First-principles data

According to r²SCAN, the (110) tetragonal Sc3RhGa2 surface [No. 123] (9.3 Å thick film) has a specific surface energy of 1.38 J/m². At the GGA-PBEsol level, a mercury-for-aluminum substitution (Hg_{Al}) (next to 8 Al and 4 Ti) in tetragonal TiMoAl6 [No. 123] (1 of 24 replaced) shows a DOS near EF (about ±0.4 eV) of 0.402 states/eV per atom. At the HSE06 level, a (100) surface slab of SrInN (~10 Å thick, indexed on the ordered crystal's axes) shows a DOS near EF (about ±0.2 eV) of 0.180 states/eV per atom. At the GGA-PBEsol level, a neutral Y vacancy in Y2IrRh3Ge4 [P-4m2] (30-atom cell) shows a DOS near EF (about ±0.4 eV) of 0.438 states/eV per atom. At the r²SCAN level, the (010) surface of SrCuInSe3 [P21/m] (10.1 Å film) shows an ionisation energy of 5.08 eV. At the HSE06 level, neutral antisite titanium on the tantalum sublattice (Ti_{Ta}) (site 1 of 2) in triclinic Ti4Ta3NbC8 [No. 2] (32-atom supercell) shows a DOS near EF (about ±0.4 eV) of 0.232 states/eV per atom. According to LDA, Ti2MnS6 [C2/m] has a DOS near EF (about ±0.4 eV) of 0.320 states/eV per atom, a spin polarization near EF of -21.45 % and a largest local spin magnetic moment μ_spin of 2.655 Bohr magnetons. At the HSE12+SOC level, the (110) surface of RbAuC2 [P4/mmm] (6.3 Å film) (remark: doubtful: it includes the strain energy of another functional's geometry) shows a specific surface energy of 0.13 J/m². According to GGA-PBEsol, orthorhombic Ca2NbN3 [No. 36] has a heat of formation of -1.29 eV/atom. According to PBEsol+DMFT, the (110) monoclinic MoGaO3 surface [No. 15] (13.4 Å thick film) (remark: not the ground state) has a largest long-lived d-shell local moment in the paramagnetic state of 2.775 Bohr magnetons and a maximum equal-time d-shell moment of 2.935 Bohr magnetons. At the GGA-PBEsol level, the (11-20) rhombohedral Sc2PBi surface [No. 166] (7.6 Å thick film) shows a work function of 4.01 eV. At the r²SCAN level, the (101) tetragonal AuCu4 surface [No. 139] (10.7 Å thick film) shows a DOS near EF (about ±0.2 eV) of 0.296 states/eV per atom. At the PET-OMat-S (machine-learned potential) level, tetragonal ZrScTi2Ni8Al4 [No. 139] shows an average volume per atom of 13.4 Å3/atom. According to GGA-PBEsol, a ruthenium-for-rhodium substitution (Ru_{Rh}) in rhombohedral InRhF6 [No. 148] (1 of 4 replaced) (remark: doubtful) has a calculated largest energy gap near the Fermi level of 0.549 eV. According to r²SCAN+D3(BJ), the (101) tetragonal Ca5PdAg4 surface [No. 123] (10.6 Å thick film) has a DOS near EF (about ±0.2 eV) of 0.530 states/eV per atom. According to r²SCAN, ZrTa2NbN4 [P-6m2] has a DOS near EF (about ±0.2 eV) of 0.223 states/eV per atom. At the WC level, the (010) alpha-RhBi2 surface (10.2 Å thick film) shows a work function of 4.29 eV. According to r²SCAN, a silicon-for-tellurium substitution (Si_{Te}) in stannite-type Cu2HgSnTe4 (1 of 16 replaced) (remark: doubtful: the k-mesh, or the interpolation on it, may be too coarse) has a cell length a of 6.193 Å and a c-axis length of 12.38 Å. According to HISS, neutral antisite indium on the calcium sublattice (In_{Ca}) in hexagonal Ba4CaInAl5 [No. 187] (44-atom supercell) has a DOS near EF (about ±0.4 eV) of 0.421 states/eV per atom. According to HSE06, a titanium-for-silicon substitution (Ti_{Si}) (4-fold site) in benitoite-type BaSi4O9 (1 of 8 replaced) has a calculated largest energy gap near the Fermi level of 5.598 eV and a calculated energy gap between occupied and unoccupied states of 5.598 eV. At the GGA-PBEsol level, the (100) surface of Rb2CuTaS4 [Fddd] (5.5 Å film) shows an electron affinity χ of 3.61 eV. At the OFR2 level, the (101) tetragonal Sc3Ni2Ga surface [No. 123] (12.0 Å thick film) (remark: doubtful: it includes the strain energy of another functional's geometry) shows a specific surface energy of 1.75 J/m². According to GGA-PBEsol, the (10-11) rhombohedral MgSnP surface [No. 166] (7.6 Å thick film) has a DOS near EF (about ±0.2 eV) of 0.468 states/eV per atom. According to OFR2, Ni substituting for Rh (4-fold site) in Mg2Rh5AlB2 [P4/mbm] (5% Ni) has a DOS near EF (about ±0.4 eV) of 0.279 states/eV per atom. At the MS1 level, a (001) surface slab of TiGe (approx. thickness 9 Å, Zr instead of the outermost Ti) shows a work function of 3.44 eV. According to r²SCAN, Sc substituting for In (site 2 of 4) in In4GaAl3N8 [Pm] (1 in 8) has an energy of substitution of -3.56 eV. According to GGA-PBEsol, a (110) film of BaVS3 (about 11 Å thick, with Te for the outermost S) has a magnetization M of 0.09 Bohr magnetons per atom. At the r²SCAN level, As substituting for Ge in Y4Ge2N [I4/mmm] (1 in 10) shows a DOS near EF (about ±0.4 eV) of 0.599 states/eV per atom. At the GGA-PBEsol level, monoclinic CdGa5Al5O16 [No. 8] shows a heat of formation of -2.37 eV/atom. According to LDA, cubic Mg4Rh7As6 [No. 229] has a DOS near EF (about ±0.4 eV) of 0.358 states/eV per atom. At the GGA-PBEsol level, a neutral S vacancy (site 2 of 3) in La3CdAlS7 [P63] (24-atom cell, from the pure elements) shows a defect formation energy of 2.67 eV. At the r²SCAN level, the (11-20) surface of ScZrN2 [R-3m] (9.6 Å film) shows a work function of 2.38 eV.